r2SCAN+rVV10//rev-vdW-DF2 predicts that the elementary step Rh(CH2CHCH2)(CO)2* → Rh(CH2CHCH)(CO)2* + H* on the I-precovered (7.6 per nm²) Si-terminated RhSi(011) surface of MnP type, axes b < a < c (periodic surface cell of 1.58 square nanometres) (remark: the same calculation in rev-vdW-DF2 missed its lab check on clean surfaces' barriers; the layer rearranges into a higher form than its reference, and a lower one may exist; only an estimate, as no saddle converged; it binds differently on the clean surface) has an energy of the transition state less that on the clean surface, both relative to the gas of 4.06 eV. optB88-vdW//rev-vdW-DF2 predicts that the reaction Ru(CH3)Cp(CO)2* → RuCp(CO)2* + CH3* on Ru(0001) precovered with 1.9 (Cp) per nm² (periodic surface cell of 1.59 square nanometres) (remark: the same calculation in rev-vdW-DF2 missed its lab check on clean surfaces' barriers; the clean surface's value is doubtful) has an energy of the transition state less that on the clean surface, both relative to the gas of 0.15 eV. rev-vdW-DF2 predicts that Co(CH2CHCH2)(CO)3* dissociation to Co(CH2CHCH2)(CO)2* and CO* on Si-precovered, Si-terminated CoSi2(111) (16.1 added atoms/nm²) (periodic surface cell of 1.49 square nanometres) (remark: this method missed its lab check on clean surfaces' barriers; the barrier may be too high, as the path starts above the reactants' lowest state; only an estimate, as no saddle converged; it binds differently on the clean surface) has an energy of the transition state less that on the clean surface, both relative to the gas of 0.23 eV. rev-vdW-DF2 predicts that adsorbed NbI5 reacting with adsorbed H to give adsorbed NbI4 plus adsorbed HI on the Si-terminated (10-12) surface of NbSi2 precovered with 9.8 H per nm² (periodic surface cell of 1.53 square nanometres) (remark: this method missed its lab check on clean surfaces' barriers; the barrier may be too high, as the path starts above the reactants' lowest state; the surface itself rearranges; the layer rearranges into a higher form than its reference, and a lower one may exist) has an energy of the transition state less that on the clean surface, both relative to the gas of 1.79 eV. optB88-vdW//rev-vdW-DF2 predicts that decomposition of SiH3N(CH3)2* to N(CH3)2* + SiH3* on C54-structured TiSi2(111) with Si termination and a precoverage of 4.4 CH3CH(CH3)O/nm² (periodic surface cell of 1.36 square nanometres) (remark: the same calculation in rev-vdW-DF2 missed its lab check on clean surfaces' barriers; the layer has a lower arrangement that the search missed; the surface itself rearranges; counts from the reactant's rearranged layer; the top may be too high, as its layer is in a higher form than the reactant's; the search may have missed a lower arrangement of the layer; it binds differently on the clean surface; the clean surface's value is doubtful) has an energy of the transition state less that on the clean surface, both relative to the gas of 3.24 eV. optB88-vdW//rev-vdW-DF2 gives the reaction Rh(C2H4)2(acac)* → Rh(C2H4)(acac)* + C2H4* on Rh(211) precovered with 11.2 B per nm² (1.78 nm² cell, acac: acetylacetonate) (remark: the same calculation in rev-vdW-DF2 missed its lab check on clean surfaces' barriers; DFT didn't follow the whole path; it binds differently on the clean surface) an energy of the transition state less that on the clean surface, both relative to the gas of -0.19 eV. rev-vdW-DF2 predicts that the reaction Cu(hfac)(cod)* → Cu(hfac)* + cod* on Al-terminated θ-CuAl2(001) precovered with 3.8 CH3 per nm² (1.83 nm² cell, cod: 1,5-cyclooctadiene, hfac: hexafluoroacetylacetonate) (remark: this method missed its lab check on clean surfaces' barriers; the saddle has no imaginary mode on a rigid slab; the surface itself rearranges; the search may have missed a lower arrangement of the layer; the clean surface's value is doubtful; further bonds break past the saddle) has an energy of the transition state less that on the clean surface, both relative to the gas of -0.06 eV. optB88-vdW//rev-vdW-DF2 gives WOF4* dissociation to WOF3* + F* over Si-precovered, Si-terminated tetragonal WSi2(112) (14.5 adatoms/nm²) (periodic surface cell of 1.24 square nanometres) (remark: the same calculation in rev-vdW-DF2 missed its lab check on clean surfaces' barriers; the search may have missed a lower arrangement of the layer; the clean surface's value is doubtful; it binds differently on the clean surface) an energy of the transition state less that on the clean surface, both relative to the gas of 0.14 eV. optB88-vdW//rev-vdW-DF2 predicts that dissociation of adsorbed Ni(CH2CHCH2)2 into adsorbed Ni(CH2CHCH2)(CH2CCH2) and adsorbed H on Ni-terminated δ-Ni2Si(100), axes ordered b < a < c, at a N(CH3)2 precoverage of 2.9 nm⁻² (periodic surface cell of 1.05 square nanometres) (remark: the same calculation in rev-vdW-DF2 missed its lab check on clean surfaces' barriers; the layer rearranges into a higher form than its reference, and a lower one may exist; it binds differently on the clean surface) has an energy of the transition state less that on the clean surface, both relative to the gas of 1.48 eV. optB88-vdW//rev-vdW-DF2 predicts that Ir(cyclo[C(CH2)CHCHCHCH])(a) → Ir(a) + cyclo[C(CH2)CHCHCHCH](a) on the Ir(211) facet precovered by O at 3.7 per nm² (periodic surface cell of 1.09 square nanometres) (remark: the same calculation in rev-vdW-DF2 missed its lab check on clean surfaces' barriers; the barrier may be far too high, as the path may not begin at the reactant's lowest pose; the layer rearranges into a higher form than its reference, and a lower one may exist; the clean surface was searched harder than the layer; DFT didn't follow the whole path; it binds differently on the clean surface) has an energy of the transition state less that on the clean surface, both relative to the gas of 1.64 eV. r2SCAN+rVV10//rev-vdW-DF2 predicts that the reaction Ta(CH3)3Cl2* → Ta(CH3)3Cl* + Cl* on Al-terminated Al3Ta(110) precovered with 17.9 Ta per nm² (1.4 nm² cell) (remark: the same calculation in rev-vdW-DF2 missed its lab check on clean surfaces' barriers; it binds differently on the clean surface) has an energy of the transition state less that on the clean surface, both relative to the gas of -5.84 eV. rev-vdW-DF2 gives the surface reaction SiH2Cl2(a) → SiHCl2(a) + H(a) on the Si termination of Mo3Si(110) in the presence of 8.9 preadsorbed Si atoms per nm² (periodic surface cell of 1.35 square nanometres) (remark: this method missed its lab check on clean surfaces' barriers; it binds differently on the clean surface) an energy of the transition state less that on the clean surface, both relative to the gas of 1.25 eV. optB88-vdW//rev-vdW-DF2 gives the reaction Al(C2H5)3* → Al(C2H5)2* + C2H5* on Al/Sc-terminated Al3Sc(111) precovered with 2.5 acac per nm² (2.03 nm² cell, acac: acetylacetonate) (remark: the same calculation in rev-vdW-DF2 missed its lab check on clean surfaces' barriers; the layer rearranges into a higher form than its reference, and a lower one may exist; the clean surface's cell may differ in width) an energy of the transition state less that on the clean surface, both relative to the gas of 0.48 eV. r2SCAN+rVV10//rev-vdW-DF2 predicts that the reaction Mo((CH3)3CN)2(N(CH3)2)2* → Mo((CH3)3CN)2(CH3NCH2)(N(CH3)2)* + H* on Si-terminated tetragonal MoSi2(112) precovered with 4.8 Cl per nm² (1.65 nm² cell) (remark: the same calculation in rev-vdW-DF2 missed its lab check on clean surfaces' barriers; the surface itself rearranges; the layer rearranges into a higher form than its reference, and a lower one may exist; it binds differently on the clean surface) has an energy of the transition state less that on the clean surface, both relative to the gas of 1.44 eV. RPBE//rev-vdW-DF2 predicts that the reaction H2* → 2 H* on Si-terminated IrSi(011) (axes b < a < c) precovered with 12.7 H per nm² (periodic surface cell of 1.57 square nanometres) (remark: DFT didn't follow the whole path; the clean surface's value is doubtful) has an energy of the transition state less that on the clean surface, both relative to the gas of -0.22 eV. optB88-vdW//rev-vdW-DF2 gives Si2Cl6* → SiCl2SiCl3* + Cl*, Co/Si-terminated CoSi(100), 2.6 acac nm⁻² precoverage (1.56 nm² cell, acac: acetylacetonate) (remark: the same calculation in rev-vdW-DF2 missed its lab check on clean surfaces' barriers; getting through the layer probably has a higher barrier; it binds differently on the clean surface; the clean surface's cell may differ in width) an energy of the transition state less that on the clean surface, both relative to the gas of 1.58 eV.